{"formula": "amorphous HfO2 with 6.7 F per nm²", "case": "bis(ethylcyclopentadienyl)ruthenium adsorbed on a full inhibitor layer of aniline (bound by aniline → aniline*; 3.3 per nm²), 1.19 nm² cell", "xc": "transition-state theory on r²SCAN+rVV10", "remark": "not checked against measurements; one patch of a glass that a learned potential made; the slab has a lower form; with estimated vibrations", "molecular desorption activation energy from the local Arrhenius slope at 250 °C [eV]": 0.74, "log10(ν_des / s⁻¹) for desorption of the intact molecule at 250 °C": 18.2, "150 °C rate constant for desorption as the intact molecule, as log10(k/s⁻¹)": 9.4, "250 °C rate constant for desorption as the intact molecule, as log10(k/s⁻¹)": 11.1, "350 °C rate constant for desorption as the intact molecule, as log10(k/s⁻¹)": 12.2}